{"compound": "Al2CuNi2 (11-20) surface", "space_group": "P3m1", "system": "film 5.9 angstroms in thickness", "method": "HSE06", "mean density of states in a window of roughly ±0.2 eV centred on E_F [states/eV per atom]": 0.398}